First-principles data

amorphous (ZnO)0.578(Ga2O3)0.156(SiO2)0.197(GeO2)0.069 was studied in r²SCAN (remark: a learned potential made the glass), where its total dielectric constant (electronic + ionic) equals 10.3. Within r²SCAN, amorphous ZrO2–HfO2–SiO2 (81 mol% ZrO2, 14 mol% HfO2, 5 mol% SiO2) (remark: a learned potential made the glass) is found to have a total dielectric constant (electronic + ionic) of 23.2. amorphous (In2O3)0.667(GeO2)0.333 was studied in r2SCAN with HSE06's shift (remark: a learned potential made the glass), where its n at 633 nm equals 2.059. Within r²SCAN, amorphous (Al2O3)0.6(Y2O3)0.4 (remark: a learned potential made the glass) is found to have a total dielectric constant (electronic + ionic) of 13.3. amorphous As46Sb12Te42 was studied in r2SCAN+D3 (remark: a learned potential made the glass), where its ΔE_form equals 0.0862 eV atom⁻¹. Within r²SCAN, amorphous Si57Al43 oxide (remark: a learned potential made the glass) is found to have a ΔE_form of -2.972 eV atom⁻¹. Within r2SCAN+rVV10, amorphous Si42C41H17 at 1.916 g/cm³ (remark: a learned potential made the glass) is found to have a Young's modulus E of 120 GPa, a mean bond length ⟨d⟩ of 1.914 Å, a per-atom formation energy of 0.198 eV atom⁻¹ and a P of -4.6 GPa. Within r²SCAN, amorphous Si54H46 (1.848 g/cc) (remark: a learned potential made the glass) is found to have a total dielectric constant (electronic + ionic) of 8.55. amorphous (SiO2)0.639(Al2O3)0.259(B2O3)0.102 was studied in r²SCAN (remark: a learned potential made the glass), where its total dielectric constant (electronic + ionic) equals 4.94. Within r2SCAN with HSE06's shift, amorphous (HfO2)0.851(Al2O3)0.103(La2O3)0.046 (remark: a learned potential made the glass) is found to have a theoretical E_Tauc of 5.54 eV and a n at 633 nm of 2.023. amorphous (SnO2)0.817(In2O3)0.142(Al2O3)0.041 was studied in r2SCAN with HSE06's shift (remark: a learned potential made the glass), where its n at 633 nm equals 2.064. amorphous Ge13Sb19Te28Se40 (at.%) was studied in r2SCAN+rVV10 (remark: a learned potential made the glass), where its density (d) equals 5.095 g/cm³, its Young's modulus E equals 18.4 GPa, its average atomic coordination equals 2.54, its mean bond length ⟨d⟩ equals 2.614 Å and its per-atom formation energy equals -0.103 eV atom⁻¹. Within r2SCAN+rVV10, amorphous (SiO2)0.947(Y2O3)0.053 (remark: a learned potential made the glass) is found to have a density (d) of 2.533 g/cm³, a Young's modulus E of 61.3 GPa, an average cation coordination number of 4.15, a mean bond length ⟨d⟩ of 1.703 Å and a per-atom formation energy of -3.03 eV atom⁻¹. Within r²SCAN, amorphous (TiO2)0.2(La2O3)0.053(TeO2)0.747 (remark: a learned potential made the glass) is found to have a total dielectric constant (electronic + ionic) of 23.7. Within r2SCAN with HSE06's shift, amorphous Sn77Al23 oxide (remark: a learned potential made the glass) is found to have a theoretical E_Tauc of 2.46 eV and a n at 633 nm of 2.007. amorphous Ge20Si14Te24Se42 (at.%) was studied in r2SCAN with HSE06's shift (remark: a learned potential made the glass), where its n at 1550 nm equals 2.889.